{"formula": "α-alumina", "sg": "R-3c, #167", "case": "complex of fluorine incorporated on the oxygen sublattice and carbon incorporated on the oxygen sublattice (F_O–C_O), charge state -3", "xc": "DFT-r2SCAN", "remark": "such values missed their lab check, which had only other elements", "initial-state Al 2p binding-energy shift from the perfect crystal (one atom 0.7 Å from the defect's centre) [eV]": -2.07, "initial-state Al 2p binding-energy shift from the perfect crystal (one atom 2.0 Å from the defect's centre) [eV]": -1.87, "initial-state Al 2p binding-energy shift from the perfect crystal (one atom 2.5 Å from the defect's centre) [eV]": -1.84, "initial-state Al 2p binding-energy shift from the perfect crystal (one atom 2.6 Å from the defect's centre) [eV]": -1.32, "initial-state Al 2p binding-energy shift from the perfect crystal (one atom 2.8 Å from the defect's centre) [eV]": -1.98, "initial-state Al 2p binding-energy shift from the perfect crystal (one atom 3.1 Å from the defect's centre) [eV]": -1.80}